La2NiO2 (space group I4/mmm, No. 139) by PET-OMat-S (machine-learned potential) => highest Γ-point phonon frequency of the simulation cell 491.4 cm-1
Ba2SbNbO6 (space group C2/m) by AM05 (remark: doubtful) => one-third of the trace of the high-frequency dielectric tensor 6.898, n_∞ (orientational average) 2.626
Hf7Ir (space group I4/mmm, No. 139) by GGA-PBEsol => elastic stiffness coefficient c33 162.4 GPa, elastic stiffness coefficient c44 54.44 GPa, Poisson's ratio (Voigt–Reuss–Hill average) 0.338, polycrystalline P-wave velocity 3.562 km s⁻¹, shear sound speed (polycrystalline) 1.763 km s⁻¹, θ_D^el 217.2 K
Ga3NP2 (space group I-4m2), -3% uniaxial strain along [001] by CHGNet 0.3.0+D3(BJ) (machine-learned potential) => volume 16.9 Å³ per atom